First-principles data

1. AlC3NSn3 (space group Pm): DFT (LDA) mean atomic volume 14.3 Å³ per atom